Calculated properties

- amorphous TiSi2O6 network, one NH3 molecule, at one cell's bottleneck, in a ring of 3 Ti, 3 Si and 6 O atoms, centred 1.84 Å from the nearest atom of the undisturbed glass, closest contact H to O 2.00 Å: PBE0-D3(BJ) on r2SCAN+rVV10 geometries (remark: not checked against measurements; a learned potential made the glass) activation energy of permeability (peak of the lowest-barrier path across the glass, gas-phase reference) 0.32 eV, Ea for diffusion (highest transition state on the easiest route through the glass vs. the most stable site) 1.36 eV
- amorphous La2Si2O7, one He atom, at one cell's bottleneck, in a ring of 3 La, 2 Si and 5 O atoms, centred 1.85 Å from the nearest atom of the undisturbed glass, closest contact He to O 2.20 Å: PBE0-D3(BJ) on r2SCAN+rVV10 geometries (remark: not checked against measurements; a learned potential made the glass) activation energy of permeability (peak of the lowest-barrier path across the glass, gas-phase reference) 0.57 eV, Ea for diffusion (highest transition state on the easiest route through the glass vs. the most stable site) 0.53 eV